compound & symmetry & system & theory & remark & result \\
\hline
hexagonal boron nitride & - & vacancy–Mg complex ($\mathrm{V_{N}}$–$\mathrm{Mg_{B}}$), at the measured lattice, charge 0, atom: B with 2 N at 1.42 to 1.46 Å, 1.4 Å from the defect & DFT (r2SCAN) & the vacancy's electrons may be shared out unevenly & ground-state Bader charge of B 1.44 e; defect-induced change in the Bader charge on boron -0.78 e \\
Ta$_2$AlC & P6$_3$/mmc & bound B–vacancy pair, with the vacancy on the C site,, B next to 6 Ta & DFT (r2SCAN) & - & partial charge on boron from Bader analysis -1.62 e; B Bader volume 10.8 Å3 \\